First-principles data

When Zr2SSeTe2 in P3m1, no. 156 (-1% [11-20] uniaxial strain) is calculated with vdW-DF-cx, the average DOS within approximately ±0.2 eV of the Fermi level is 0.236 states/eV per atom.

When RhIn$_{2}$ in No. 225 is calculated with r²SCAN-L (remark: doubtful), the average DOS within approximately ±0.2 eV of the Fermi level is 0.530 states/eV per atom.

When Cu$_{3}$O in No. 162 is calculated with r²SCAN+SOC, the average DOS within approximately ±0.2 eV of the Fermi level is 0.210 states/eV per atom.

When Ni$_{2}$Ge in No. 194 (-1% biaxial strain in the (11-20) plane) is calculated with HSE06, the average DOS within approximately ±0.2 eV of the Fermi level is 0.411 states/eV per atom, the E$_{strained}$ − E$_{unstrained}$ is 1.721 meV atom⁻¹ and the average in-plane stress (tensile positive) is -2.379 GPa.

When V2MoTe6 in C2/m (-2.25% uniaxial strain along [010]) is calculated with HSE06+D3(BJ), the average DOS within approximately ±0.2 eV of the Fermi level is 0.261 states/eV per atom, the E$_{strained}$ − E$_{unstrained}$ is 4.942 meV atom⁻¹ and the uniaxial stress (+ tensile, − compressive) is -3.005 GPa.

When ScZrTi$_{2}$P$_{2}$ in No. 107 is calculated with PBEsol, the average DOS within approximately ±0.2 eV of the Fermi level is 0.729 states/eV per atom, the G$_{H}$ is 86.63 GPa, the Young's modulus (Voigt–Reuss–Hill average) is 216.2 GPa, the elastic tensor component C$_{11}$ is 217.1 GPa, the elastic tensor component C$_{12}$ is 124.5 GPa and the elastic tensor component C$_{13}$ is 76.17 GPa.

We ran SG4 on ZrNb$_{4}$ in No. 12 and found that its average DOS within approximately ±0.2 eV of the Fermi level is 1.590 states/eV per atom.

We ran HSE06 on LiNiP in No. 129 (on the lattice of RhNiP) and found that its average DOS within approximately ±0.2 eV of the Fermi level is 0.497 states/eV per atom.

We ran HSE06 on VCrNi$_{8}$ in No. 83 and found that its average DOS within approximately ±0.2 eV of the Fermi level is 0.549 states/eV per atom.

When Ag$_{3}$AuInSn in No. 156 (on the lattice of Pd3AuInSn) is calculated with N12, the average DOS within approximately ±0.2 eV of the Fermi level is 0.303 states/eV per atom.

When Cu$_{3}$BiS$_{4}$ in No. 121 is calculated with r²SCAN+SOC, the average DOS within approximately ±0.2 eV of the Fermi level is 0.599 states/eV per atom.

When Cd$_{2}$Zn$_{3}$Al in No. 166 (on the lattice of Mg2Zn3Al) is calculated with r²SCAN, the average DOS within approximately ±0.2 eV of the Fermi level is 0.320 states/eV per atom, the polarization-averaged intraband plasma energy is 8.378 eV, the intraband plasma energy for polarisation parallel to the basal plane is 8.351 eV, the bare c-axis plasma frequency ω$_{p}$,c is 8.431 eV, the direction-averaged resistivity scaling figure of merit (ρ$_{0λ}$) is 8.243 10⁻¹⁶ Ω m² and the bulk resistivity × MFP, basal plane is 8.275 10⁻¹⁶ Ω m².

When YLaAl$_{4}$ in No. 216 (on the lattice of YScAl4) is calculated with PBEsol, the average DOS within approximately ±0.2 eV of the Fermi level is 0.649 states/eV per atom.

We ran LDA on Nb$_{2}$VRh in No. 123 (+3% biaxial strain in the (001) plane) and found that its average DOS within approximately ±0.2 eV of the Fermi level is 0.950 states/eV per atom and its average v$_{F}$ is 2.928 10⁵ m/s.

We ran HSEsol+SOC on LaZn4Ag2 in I4/mmm and found that its average DOS within approximately ±0.2 eV of the Fermi level is 0.270 states/eV per atom.

We ran GFN1-xTB (tight binding) on Zr$_{2}$S in No. 194 (+1.5% uniaxial strain along [0001], other dimensions held) and found that its average DOS within approximately ±0.2 eV of the Fermi level is 4.204 states/eV per atom, its E$_{strained}$ − E$_{unstrained}$ is 3.280 meV atom⁻¹ and its uniaxial stress (+ tensile, − compressive) is 1.732 GPa.

We ran r²SCAN on ZrSnSi$_{2}$CGe$_{3}$ in No. 8 and found that its average DOS within approximately ±0.2 eV of the Fermi level is 0.112 states/eV per atom.

When RuPtNi$_{2}$Ge$_{2}$ in No. 99 is calculated with HSE06, the average DOS within approximately ±0.2 eV of the Fermi level is 0.384 states/eV per atom, the spin polarization near the Fermi level is -77.33 % and the largest local spin magnetic moment μ$_{spin}$ is 1.076 μ_B.

We ran rSCAN on Cd2Au3Si in R-3m and found that its average DOS within approximately ±0.2 eV of the Fermi level is 0.348 states/eV per atom.

We ran PBEsol on NiAu$_{2}$Zn in No. 47 and found that its average DOS within approximately ±0.2 eV of the Fermi level is 0.487 states/eV per atom and its average v$_{F}$ is 6.018 10⁵ m/s.

When ZrZnGa$_{2}$ in No. 123 is calculated with LDA, the average DOS within approximately ±0.2 eV of the Fermi level is 0.268 states/eV per atom and the average v$_{F}$ is 8.358 10⁵ m/s.

When Pt$_{4}$CuAl$_{3}$ in No. 123 is calculated with r²SCAN, the average DOS within approximately ±0.2 eV of the Fermi level is 0.249 states/eV per atom.

When Pb$_{5}$Si$_{3}$ in No. 38 is calculated with r²SCAN+SOC, the average DOS within approximately ±0.2 eV of the Fermi level is 0.416 states/eV per atom.

When NiAlH$_{6}$ in No. 148 is calculated with BEEF-vdW (remark: doubtful: it relaxed to a cell whose proportions differ from the given one's by over 8%), the average DOS within approximately ±0.2 eV of the Fermi level is 0.178 states/eV per atom.